Calculated properties

crystal  space group  functional  result
Zn4B6O13  I-43m  DFT-r2SCAN  change of the mean refractive index with pressure -0.51 10⁻³ per GPa; largest stress-optic coefficient 3.46 per TPa; largest acousto-optic figure of merit for longitudinal sound 0.37 10⁻¹⁵ s³/kg; largest Brillouin figure n⁷p²/ρv 1.7 10⁻⁹ m² s/kg
sodium trisulfide  Pnma  r2SCAN+rVV10  change of the mean refractive index with pressure 55.74 10⁻³ per GPa; largest stress-optic coefficient 62.6 per TPa; largest acousto-optic figure of merit for longitudinal sound 194.65 10⁻¹⁵ s³/kg; largest Brillouin figure n⁷p²/ρv 6897.5 10⁻⁹ m² s/kg
Tl6Ti2O6S  C2/m  DFT-r2SCAN  change of the mean refractive index with pressure 114.02 10⁻³ per GPa; largest stress-optic coefficient 73.22 per TPa; largest acousto-optic figure of merit for longitudinal sound 587.52 10⁻¹⁵ s³/kg; largest Brillouin figure n⁷p²/ρv 3631.9 10⁻⁹ m² s/kg
scandium oxybromide  Pmmn  r2SCAN+rVV10  change of the mean refractive index with pressure 32.75 10⁻³ per GPa; largest stress-optic coefficient 22.79 per TPa; largest acousto-optic figure of merit for longitudinal sound 97.95 10⁻¹⁵ s³/kg; largest Brillouin figure n⁷p²/ρv 532 10⁻⁹ m² s/kg
Li3Nd3Te2O12  Ia-3d  DFT-r2SCAN  change of the mean refractive index with pressure 0.50 10⁻³ per GPa; largest stress-optic coefficient 3.02 per TPa; largest acousto-optic figure of merit for longitudinal sound 0.18 10⁻¹⁵ s³/kg; largest Brillouin figure n⁷p²/ρv 12.0 10⁻⁹ m² s/kg
vanadium(V) oxide  Cc  r2SCAN+D4  change of the mean refractive index with pressure 41.85 10⁻³ per GPa; largest stress-optic coefficient 22.4 per TPa; largest acousto-optic figure of merit for longitudinal sound 63.05 10⁻¹⁵ s³/kg; largest Brillouin figure n⁷p²/ρv 1676.6 10⁻⁹ m² s/kg
NaCuAl2Te4  C2/m  DFT-r2SCAN  change of the mean refractive index with pressure 42.19 10⁻³ per GPa; largest stress-optic coefficient 96.96 per TPa; largest acousto-optic figure of merit for longitudinal sound 247.64 10⁻¹⁵ s³/kg; largest Brillouin figure n⁷p²/ρv 1600.2 10⁻⁹ m² s/kg
BaPbV2O7  Pc  r2SCAN+rVV10  change of the mean refractive index with pressure 17.12 10⁻³ per GPa; largest stress-optic coefficient 13.94 per TPa; largest acousto-optic figure of merit for longitudinal sound 16.49 10⁻¹⁵ s³/kg; largest Brillouin figure n⁷p²/ρv 450 10⁻⁹ m² s/kg
orthorhombic indium vanadate  -  r2SCAN+rVV10  change of the mean refractive index with pressure 4.50 10⁻³ per GPa; largest stress-optic coefficient 14.89 per TPa; largest acousto-optic figure of merit for longitudinal sound 4.96 10⁻¹⁵ s³/kg; largest Brillouin figure n⁷p²/ρv 210 10⁻⁹ m² s/kg
Tl2SrTiS4  P21212  r2SCAN+rVV10  change of the mean refractive index with pressure 42.25 10⁻³ per GPa; largest acousto-optic figure of merit for longitudinal sound 94.35 10⁻¹⁵ s³/kg; largest Brillouin figure n⁷p²/ρv 1950 10⁻⁹ m² s/kg
CsInO2  Pbca  r2SCAN+rVV10  change of the mean refractive index with pressure 5.66 10⁻³ per GPa; largest stress-optic coefficient 22.4 per TPa; largest acousto-optic figure of merit for longitudinal sound 3.22 10⁻¹⁵ s³/kg; largest Brillouin figure n⁷p²/ρv 67.1 10⁻⁹ m² s/kg
Cs3Rb5(SeH)4I4  R3m  r2SCAN+rVV10  change of the mean refractive index with pressure 62.98 10⁻³ per GPa; largest acousto-optic figure of merit for longitudinal sound 87.90 10⁻¹⁵ s³/kg; largest Brillouin figure n⁷p²/ρv 385.5 10⁻⁹ m² s/kg